DFT results

With r2SCAN meta-GGA, we obtain for Ca4Co4SiGeN2 (C2/m) a formation energy per atom of -0.60 eV per atom.
Calculations on In₂Ba₃As₂P₂ (Cm) with SevenNet-0 (machine-learned potential) yield a formation energy per atom of -0.83 eV per atom.